Calculated properties

monoclinic Ca$_{2}$V$_{3}$O$_{8}$ [C2/m] was studied in r2SCAN (remark: the magnetic order is undecided), where its magnetic moment equals 0.23 μB/atom.